HSE06 gives the (010) surface of RbCaBrI2 (P21/m) (6.9 Å film) a computed direct gap E_g,dir of 4.390 eV.
HSE06 gives a (100) slab of Cu1 Sb2 Y1 (P4/nmm) (film thickness 4.3 Å) (remark: doubtful) a computed direct gap E_g,dir of 0.629 eV.
HISS gives the (100) surface of Cs3AuGe4 (Pmmn) (10.7 Å film) a computed direct gap E_g,dir of 0.628 eV.
GGA-PBEsol predicts that the (11-20) surface of YTlGeBr6 (P312) (7.2 Å film) has a computed direct gap E_g,dir of 3.264 eV.